We ran ωB97X-D3(BJ) on gaseous As4⁻ (doublet, anion of: tetraarsenic) and found that its shortest As-As bond length is 2.369 Å and its longest As-As bond length is 2.968 Å.